DFT results

Within HSE06 hybrid DFT, As on Si's site next to Zn on Si's site in diamond cubic Si (space group Fd-3m) (charge +1, spin 1, about C3v symmetry, nucleus: Si with 4 Si at 2.35 to 2.36 Å, 5.95 Å from the atom with the most spin, mean of 3 alike) (remark: the ground state is unsure; probably depends on the cell's size; the isotropic part lacks core polarization) is found to have a smallest-magnitude principal value of the ²⁹Si hyperfine tensor of -1.19 MHz, a ²⁹Si principal hyperfine coupling constant (intermediate in magnitude) of -1.35 MHz and a ²⁹Si HF tensor principal value A$_{ii}$ (largest in magnitude) of -6.81 MHz.
The N–P complex ($\mathrm{N_{O}}$–$\mathrm{P_{Si}}$) in alpha-quartz SiO$_2$ (charge -1, spin 1/2, about C1 symmetry, nucleus: Si with 4 O at 1.60 to 1.62 Å, 2.99 Å from the atom with the most spin) was studied in HSE06 hybrid DFT (remark: this charge is never the stable one; the isotropic part lacks core polarization), where its smallest-magnitude principal value of the ²⁹Si hyperfine tensor equals 8.85 MHz, its ²⁹Si principal hyperfine coupling constant (intermediate in magnitude) equals 9.55 MHz and its ²⁹Si HF tensor principal value A$_{ii}$ (largest in magnitude) equals 10.8 MHz.
The vacancy–vacancy complex ($\mathrm{V_{N}}$–$\mathrm{V_{Si}}$) in sinoite (Si$_2$N$_2$O) (charge 0, spin 1/2, about C1 symmetry, nucleus: Si with 1 O at 1.62 Å and 3 N at 1.72 to 1.74 Å, 4.26 Å from the atom with the most spin) was studied in HSE06 hybrid DFT (remark: the isotropic part lacks core polarization), where its smallest-magnitude principal value of the ²⁹Si hyperfine tensor equals 1.43 MHz, its ²⁹Si principal hyperfine coupling constant (intermediate in magnitude) equals 1.84 MHz and its ²⁹Si HF tensor principal value A$_{ii}$ (largest in magnitude) equals 2.00 MHz.
Within HSE06 hybrid DFT, Ni at the Si position ($\mathrm{Ni_{Si}}$) in 4H-SiC (4H polytype, charge -1, spin 3/2, on the hexagonal site of Si, about C3v symmetry, nucleus: Si with 4 C at 1.85 to 1.90 Å, 3.08 Å from the atom with the most spin, mean of 3 alike) (remark: the isotropic part lacks core polarization) is found to have a smallest-magnitude principal value of the ²⁹Si hyperfine tensor of -0.17 MHz, a ²⁹Si principal hyperfine coupling constant (intermediate in magnitude) of 0.46 MHz and a ²⁹Si HF tensor principal value A$_{ii}$ (largest in magnitude) of -1.43 MHz.
Within HSE06 hybrid DFT, Sb at the N position ($\mathrm{Sb_{N}}$) in beta-Si$_3$N$_4$ (space group P6$_3$/m) (charge -1, spin 1/2, on the N site with 3 Si at a mean 1.74 Å, about Cs symmetry, nucleus: Si with 3 N at 1.76 to 1.83 Å and 1 Sb at 2.36 Å, with the most spin) (remark: this charge is never the stable one; the isotropic part lacks core polarization) is found to have a smallest-magnitude principal value of the ²⁹Si hyperfine tensor of -438 MHz, a ²⁹Si principal hyperfine coupling constant (intermediate in magnitude) of -445 MHz and a ²⁹Si HF tensor principal value A$_{ii}$ (largest in magnitude) of -536 MHz.